{"formula": "Ru substituting on the Al site at the (211) twin interface in the θ phase CuAl2", "case": "one Al atom replaced by solute per 0.74 nm² of GB, 1.7 Å from the boundary plane", "xc": "r2SCAN", "remark": "not checked against measurements", "segregation energy relative to a substitutional site in bulk CuAl2 (negative = favorable segregation) [eV]": -0.52}